{"compound": "NiBe₄O₅", "space_group": "R3m", "method": "r²SCAN", "E_form [eV per atom]": -2.52}
{"compound": "NiV2O5", "space_group": "Amm2", "method": "r2SCAN+U", "E_form [eV per atom]": -1.84}